Calculations on La2Fe17 [R-3m] (-1% biaxial strain in the (0001) plane) with DFT (PBEsol) yield a net magnetization of 1.58 Bohr magnetons per atom.
Calculations on rhombohedral KReBr6 [R-3, #148] with PBEsol+SOC yield a net magnetization of 0.23 Bohr magnetons per atom.
With HSE06 hybrid DFT, we obtain for trigonal Ca3MnBi2O9 [P-3m1, #164] a net magnetization of 0.22 Bohr magnetons per atom.
Calculations on monoclinic C4H16Cl4FeN2 [P21/c, #14] with r2SCAN+rVV10 yield a net magnetization of 0.15 Bohr magnetons per atom.
With DFT (PBEsol), we obtain for isoferroplatinum (FePt3) (ε_biax = -0.8% in the (001) plane) (remark: not the ground state) a net magnetization of 1.06 Bohr magnetons per atom. Experiment gives unstrained FePt3 (disordered fcc, Fm-3m) a saturation moment per atom of 1 μB (disordered by cold working, low temperature).
Calculations on rhombohedral Co4Ag3 [R-3m, #166] (+1.5% [11-20] uniaxial strain, lateral dimensions fixed) with DFT (PBEsol) yield a net magnetization of 0.97 Bohr magnetons per atom.
With rVV10, we obtain for trigonal VMo3Se5Te3 [P3m1, #156] a net magnetization of 0.07 Bohr magnetons per atom.
Calculations on rhombohedral NdMgPO [R-3m, #166] with TASK yield a net magnetization of 0.75 Bohr magnetons per atom.
With vdW-DF-cx, we obtain for tetragonal SrCoCuGe2 [I-4m2, #119] a net magnetization of 0.12 Bohr magnetons per atom.
With r2SCAN+SOC, we obtain for tetragonal MgMn2Rh3 [P4/mmm, #123] a net magnetization of 1.35 Bohr magnetons per atom.
Calculations on monoclinic Cr2MoMnO8 [Cm, #8] with DFT (PBEsol) yield a net magnetization of 0.61 Bohr magnetons per atom.
Calculations on Y2Mo2O7 [Fd-3m] with r2SCAN meta-GGA yield a net magnetization of 0.36 Bohr magnetons per atom.
Calculations on Zr6FeGa5 [Immm] with GAM yield a net magnetization of 0.18 Bohr magnetons per atom.
With r2SCAN meta-GGA, we obtain for tetragonal Na3FeO4 [I4/mmm, #139] (remark: not the ground state) a net magnetization of 0.62 Bohr magnetons per atom.
With HSE06 hybrid DFT, we obtain for tetragonal TiFe2Ga [P4/mmm, #123] (remark: doubtful) a net magnetization of 0.75 Bohr magnetons per atom.
With MGGAC, we obtain for tetragonal MgCoFe2B [P4/mmm, #123] a net magnetization of 1.25 Bohr magnetons per atom.
Calculations on MgMnCoPt [F-43m] (on the lattice of MgMnRhPt) with r2SCAN meta-GGA yield a net magnetization of 1.32 Bohr magnetons per atom.
With HISS, we obtain for MnIrNiAl [Pmmm] (remark: doubtful: it relaxed to a cell whose proportions differ from the given one's by over 8%) a net magnetization of 1.26 Bohr magnetons per atom.
With rVV10, we obtain for trigonal VPt2SSe5 [P3m1, #156] (in the TaPt2SSe5 lattice) a net magnetization of 0.13 Bohr magnetons per atom.
Calculations on orthorhombic Mn3FeZn2Al2 [Fmmm, #69] with LDA (VWN) yield a net magnetization of 1.17 Bohr magnetons per atom.
Calculations on epsilon-Fe3N (up-up-down-down spin configuration) with WC yield a net magnetization of 0.00 Bohr magnetons per atom. Experimentally, Fe3N (ε, P6322) has a saturation moment per atom of 1.5 μB.
With HSE06 hybrid DFT, we obtain for tetragonal PrScSb [I4/mmm, #139] a net magnetization of 1.28 Bohr magnetons per atom.
With MS-PBEl, we obtain for hexagonal CoCd [P6/mmm, #191] (parallel (FM) spin order) a net magnetization of 0.68 Bohr magnetons per atom.
With r2SCAN+rVV10, we obtain for stannite-type CuMn2InSe4 [I-42m] (+1% uniaxial strain along [110]) a net magnetization of 0.00 Bohr magnetons per atom.